Calculated properties

formula & symmetry & case & functional & minimum optical phonon frequency ω_min at the Γ point (imaginary modes negative) [cm^-1] \\
\hline
YMnAl2 & Cmcm, #63 & - & HSE06 hybrid DFT & 113.5 \\
iron monoboride & Cmcm, #63 & (001) biaxial strain, ε = +1.2% & MACE-MPA-0 (machine-learned potential) & 210.3 \\